Simulation summary

With r²SCAN+rVV10, we obtain for lithium monoboride (P6₃/mmc, no. 194) a density of 1.37 g/cm³, a cohesive energy of 4.17 eV/atom and a states at Fermi level of 0.174 per eV per atom.
Calculations on Pd₃Sb (Fm-3m, no. 225) with r²SCAN yield a density of 11.26 g/cm³, an energy above competing phases of 57 meV/atom, a cohesive energy of 4.08 eV/atom and a states at Fermi level of 0.44 per eV per atom.
With r²SCAN, we obtain for strontium magnesium tetrafluoride (Cmc2₁, no. 36) a density of 3.91 g/cm³ and an energy above competing phases of 19 meV/atom. Experiment gives SrMgF4 (Cmcm) a density of 3.9 g/cm³ (X-ray density, X-ray powder diffraction).
Calculations on LaMgSnH (P4/nmm, no. 129) with r²SCAN yield a density of 5.49 g/cm³, a cohesive energy of 3.54 eV/atom and a states at Fermi level of 0.041 per eV per atom.
Calculations on MgFe2B2 (I4/mmm) with r²SCAN yield a density of 5.25 g/cm³, an energy above competing phases of 99 meV/atom, a cohesive energy of 4.79 eV/atom and a states at Fermi level of 0.36 per eV per atom.
Calculations on BaLaPd₂P₂ (P2₁, no. 4) with r²SCAN yield a density of 6.67 g/cm³, an energy above competing phases of 87 meV/atom, a cohesive energy of 4.69 eV/atom and a states at Fermi level of 0.53 per eV per atom.
With optB86b-vdW, we obtain for YSBr (Pmmn, no. 59) a density of 3.84 g/cm³ and an energy above competing phases of 3 meV/atom. When it is measured, the density is 3.79 g/cm³ (FeOCl type, X-ray density).
Calculations on LiSrN₂ (Amm2, no. 38) with r²SCAN yield a density of 3.85 g/cm³, an energy above competing phases of 166 meV/atom, a cohesive energy of 3.67 eV/atom and a states at Fermi level of 0.32 per eV per atom.
Calculations on Pb₂HfO₄ (Fmm2, no. 42) with LDA yield a density of 10.28 g/cm³.
With r²SCAN, we obtain for SrGa2S4 (Cccm) a density of 3.53 g/cm³, an energy above competing phases of 14 meV/atom and a cohesive energy of 4.12 eV/atom.
Calculations on Hf3Pt3Sb4 (I-43d) with r²SCAN yield a density of 12.85 g/cm³, an energy above competing phases of 100 meV/atom and a cohesive energy of 5.42 eV/atom.
With r²SCAN+D4, we obtain for α-quicksilver (non-spin-polarized) a density of 12.96 g/cm³ and a states at Fermi level of 0.294 per eV per atom. Experiment gives Hg (solid, R-3m) a density of 14.19 g/cm³ (frozen solid).
With r²SCAN, we obtain for LaNiSi3 (I4mm) a density of 5.52 g/cm³, an energy above competing phases of 1 meV/atom, a cohesive energy of 5.18 eV/atom and a states at Fermi level of 0.21 per eV per atom.
With optB86b-vdW, we obtain for tetradymite-type Hf2PTe2 (R-3m) a density of 8.77 g/cm³, an energy above competing phases of -23 meV/atom and a states at Fermi level of 0.34 per eV per atom.
Calculations on A15 Nb3Ge (Pm-3n) with r²SCAN yield a density of 8.57 g/cm³ and a states at Fermi level of 1.34 per eV per atom. In experiments on it, the density is 8.47 g/cm³ (β-W type, X-ray density).
Calculations on Hg₃Zn₂(CN)₄Cl₂ (Cm, no. 8) with r²SCAN yield a density of 3.78 g/cm³, an energy above competing phases of 307 meV/atom and a cohesive energy of 3.78 eV/atom.
Calculations on Li₂CdGe (F-43m, no. 216) with PBEsol yield a density of 5.04 g/cm³ and a states at Fermi level of 0.06 per eV per atom.
Calculations on Sn₃Se₂Br₂ (P2₁/m, no. 11) with r²SCAN yield a density of 5.14 g/cm³, an energy above competing phases of 24 meV/atom and a cohesive energy of 3.09 eV/atom.
Calculations on Rb₂AgMnCl₆ (Fm-3m, no. 225) with r²SCAN+U+rVV10 yield a density of 3.58 g/cm³, an energy above competing phases of -4 meV/atom and a states at Fermi level of 0.12 per eV per atom.
Calculations on Pb₂(NO₃)F₃ (Cm, no. 8) with r²SCAN+rVV10 yield a density of 6.55 g/cm³, an energy above competing phases of 51 meV/atom and a cohesive energy of 4.05 eV/atom.
Calculations on CsLiZnS₂ (I-4m2, no. 119) with r²SCAN+rVV10 yield a density of 3.96 g/cm³, an energy above competing phases of -46 meV/atom and a cohesive energy of 3.40 eV/atom.
Calculations on Ba₃Ti₃O₆(BO₃)₂ (P31m, no. 157) (non-spin-polarized) with r²SCAN yield a density of 4.95 g/cm³ and a cohesive energy of 6.55 eV/atom.
With r²SCAN, we obtain for Zr₂Tc (I4/mmm, no. 139) a density of 7.84 g/cm³, an energy above competing phases of 16 meV/atom, a cohesive energy of 6.17 eV/atom and a states at Fermi level of 0.59 per eV per atom.
Calculations on RbLiTiO₃ (Cmcm, no. 63) with r²SCAN yield a density of 3.95 g/cm³, an energy above competing phases of 25 meV/atom and a cohesive energy of 5.31 eV/atom.